First-principles data

r²SCAN+D3(BJ) predicts that Ta2CdBr6 (C2/m) has a DOS near EF (about ±0.2 eV) of 0.242 states/eV per atom. r²SCAN+D3(BJ) predicts that C3I3N3 (R-3c) has an average volume per atom of 22.1 A^3/atom.